Calculations on copper on the titanium site (CuTi) in rutile TiO$_2$ in P4$_2$/mnm (charge +2, spin 5/2, about C1 symmetry, nucleus: O with 2 Ti at 1.89 to 1.99 Å and 1 Cu at 1.96 Å, 1.96 Å from the atom with the most spin, mean of 2 alike) with HSE06 (remark: a lower, rearranged state exists) yield a ¹⁷O A-tensor eigenvalue of smallest magnitude of -10.5 MHz, a ¹⁷O principal hyperfine coupling constant (middle by magnitude) of -11.5 MHz, a ¹⁷O HFC principal value A$_{ii}$ (greatest in magnitude) of -25.0 MHz and a core correction A$_{1c}$ to the ¹⁷O Fermi-contact hyperfine coupling of 4.62 MHz. Calculations on a vacancy–vacancy defect pair (VO–VO) in HfSiO$_4$ in I4$_1$/amd (charge -3, spin 1/2, about C1 symmetry, nucleus: O with 1 Si at 1.62 Å and 2 Hf at 2.17 to 2.36 Å, 3.7 Å from the atom with the most spin) with HSE06 yield a ¹⁷O A-tensor eigenvalue of smallest magnitude of -11.6 MHz, a ¹⁷O principal hyperfine coupling constant (middle by magnitude) of -11.8 MHz, a ¹⁷O HFC principal value A$_{ii}$ (greatest in magnitude) of -16.7 MHz and a core correction A$_{1c}$ to the ¹⁷O Fermi-contact hyperfine coupling of 0.87 MHz. With HSE06, we obtain for sulfur on the oxygen site (SO) in InGaZnO$_4$ in P2/m (Ga and Zn ordered in rows, charge +1, spin 1/2, on the O site with 2 Ga and 2 Zn at a mean 2.03 Å, about Cs symmetry, nucleus: O with 2 Ga at 1.89 Å and 1 Zn at 2.02 Å, 2.92 Å from the atom with the most spin) (remark: this charge is never the stable one) a ¹⁷O A-tensor eigenvalue of smallest magnitude of -8.41 MHz, a ¹⁷O principal hyperfine coupling constant (middle by magnitude) of -8.52 MHz, a ¹⁷O HFC principal value A$_{ii}$ (greatest in magnitude) of -27.8 MHz and a core correction A$_{1c}$ to the ¹⁷O Fermi-contact hyperfine coupling of 5.13 MHz. Calculations on germanium on the zirconium site (GeZr) in baddeleyite (ZrO$_2$) (charge -1, spin 1/2, about C1 symmetry, nucleus: O with 1 Ge at 1.84 Å and 2 Zr at 2.07 to 2.17 Å, 1.84 Å from the atom with the most spin) with HSE06 (remark: this charge is never the stable one) yield a ¹⁷O A-tensor eigenvalue of smallest magnitude of -35.2 MHz, a ¹⁷O principal hyperfine coupling constant (middle by magnitude) of -35.3 MHz, a ¹⁷O HFC principal value A$_{ii}$ (greatest in magnitude) of -74.8 MHz and a core correction A$_{1c}$ to the ¹⁷O Fermi-contact hyperfine coupling of 10.2 MHz. Calculations on iron on the hafnium site (FeHf) in monoclinic HfO$_2$ (charge +1, spin 5/2, about C1 symmetry, nucleus: O with 1 Fe at 2.21 Å and 2 Hf at 2.21 to 2.25 Å, 2.21 Å from the atom with the most spin) with HSE06 yield a ¹⁷O A-tensor eigenvalue of smallest magnitude of 1.64 MHz, a ¹⁷O principal hyperfine coupling constant (middle by magnitude) of 9.89 MHz, a ¹⁷O HFC principal value A$_{ii}$ (greatest in magnitude) of -67.1 MHz and a core correction A$_{1c}$ to the ¹⁷O Fermi-contact hyperfine coupling of 23.6 MHz. Calculations on a zirconium–hydrogen defect pair (Zr$_{\mathrm{Si}}$–H$_{\mathrm{i}}$) in low quartz (SiO$_2$) (charge 0, spin 1/2, about C1 symmetry, nucleus: O with 2 Si at 1.61 Å, 3.72 Å from the atom with the most spin) with HSE06 (remark: this charge is never the stable one) yield a ¹⁷O A-tensor eigenvalue of smallest magnitude of -20.2 MHz, a ¹⁷O principal hyperfine coupling constant (middle by magnitude) of -20.4 MHz, a ¹⁷O HFC principal value A$_{ii}$ (greatest in magnitude) of -31.6 MHz and a core correction A$_{1c}$ to the ¹⁷O Fermi-contact hyperfine coupling of 2.50 MHz. Calculations on an oxygen interstitial (O$_{\mathrm{i}}$) in hexagonal La$_2$O$_3$ in P$\bar{3}$m1 (charge -1, spin 1/2, about C2h symmetry, nucleus: O with 6 O at 2.45 to 2.63 Å and 6 La at 2.65 to 2.69 Å, part of the defect and with the most spin) with HSE06 (remark: this charge is never the stable one) yield a ¹⁷O A-tensor eigenvalue of smallest magnitude of 75.8 MHz, a ¹⁷O principal hyperfine coupling constant (middle by magnitude) of 76.9 MHz, a ¹⁷O HFC principal value A$_{ii}$ (greatest in magnitude) of -273 MHz and a core correction A$_{1c}$ to the ¹⁷O Fermi-contact hyperfine coupling of 101 MHz. Calculations on zinc on the indium site (ZnIn) in cubic In$_2$O$_3$ (charge +1, spin 1, on the In site with 6 O at a mean 2.19 Å, about C2 symmetry, nucleus: O with 3 In at 2.16 to 2.27 Å, with the most spin, mean of 2 alike) with HSE06 (remark: a lower, rearranged state exists) yield a ¹⁷O A-tensor eigenvalue of smallest magnitude of 36.8 MHz, a ¹⁷O principal hyperfine coupling constant (middle by magnitude) of 37.1 MHz, a ¹⁷O HFC principal value A$_{ii}$ (greatest in magnitude) of -144 MHz and a core correction A$_{1c}$ to the ¹⁷O Fermi-contact hyperfine coupling of 52.2 MHz. With HSE06, we obtain for an oxygen interstitial (O$_{\mathrm{i}}$) in α-Al$_2$O$_3$ in R$\bar{3}$c (charge +2, spin 1, about C1 symmetry, nucleus: O with 4 Al at 1.91 to 2.18 Å and 1 O at 2.11 Å, 2.11 Å from the atom with the most spin) (remark: a lower, rearranged state exists; the ground state is unsure) a ¹⁷O A-tensor eigenvalue of smallest magnitude of 25.2 MHz, a ¹⁷O principal hyperfine coupling constant (middle by magnitude) of 25.5 MHz, a ¹⁷O HFC principal value A$_{ii}$ (greatest in magnitude) of -129 MHz and a core correction A$_{1c}$ to the ¹⁷O Fermi-contact hyperfine coupling of 43.3 MHz. With HSE06, we obtain for a nitrogen–nitrogen defect pair (NO–NO) in ZnO (charge -1, spin 1/2, about Cs symmetry, nucleus: O with 4 Zn at 1.96 to 2.02 Å, 3.22 Å from the atom with the most spin, mean of 2 alike) a ¹⁷O A-tensor eigenvalue of smallest magnitude of -2.55 MHz, a ¹⁷O principal hyperfine coupling constant (middle by magnitude) of -2.60 MHz, a ¹⁷O HFC principal value A$_{ii}$ (greatest in magnitude) of -11.2 MHz and a core correction A$_{1c}$ to the ¹⁷O Fermi-contact hyperfine coupling of 2.35 MHz. Calculations on a vacancy of Hf in HfZrO4 in Pc (polar orthorhombic phase, Hf and Zr in alternate (001) planes, charge -3, spin 1/2, about C1 symmetry, nucleus: O with 1 Hf at 2.11 Å, 1 Zr at 2.14 Å and 1 O at 2.20 Å, with the most spin) with HSE06 (remark: this charge is never the stable one) yield a ¹⁷O A-tensor eigenvalue of smallest magnitude of 76.4 MHz, a ¹⁷O principal hyperfine coupling constant (middle by magnitude) of 78.4 MHz, a ¹⁷O HFC principal value A$_{ii}$ (greatest in magnitude) of -292 MHz and a core correction A$_{1c}$ to the ¹⁷O Fermi-contact hyperfine coupling of 106 MHz. Calculations on a vacancy on the germanium sublattice (VGe) in rutile GeO$_2$ (charge 0, spin 1, about Cs symmetry, nucleus: O with 3 Ge at 1.85 to 1.94 Å, 3.7 Å from the atom with the most spin, mean of 2 alike) with HSE06 (remark: a lower, rearranged state exists; the state is in doubt; the ground state is unsure) yield a ¹⁷O A-tensor eigenvalue of smallest magnitude of -0.60 MHz, a ¹⁷O principal hyperfine coupling constant (middle by magnitude) of -0.65 MHz, a ¹⁷O HFC principal value A$_{ii}$ (greatest in magnitude) of -4.60 MHz and a core correction A$_{1c}$ to the ¹⁷O Fermi-contact hyperfine coupling of 0.87 MHz. With HSE06, we obtain for carbon on the oxygen site (CO) in MgO (charge +3, spin 1/2, about Cs symmetry, nucleus: O with 6 Mg at 1.90 to 2.20 Å, 3.09 Å from the atom with the most spin, mean of 2 alike) (remark: this charge is never the stable one) a ¹⁷O A-tensor eigenvalue of smallest magnitude of -0.90 MHz, a ¹⁷O principal hyperfine coupling constant (middle by magnitude) of -1.03 MHz, a ¹⁷O HFC principal value A$_{ii}$ (greatest in magnitude) of -5.33 MHz and a core correction A$_{1c}$ to the ¹⁷O Fermi-contact hyperfine coupling of 0.94 MHz.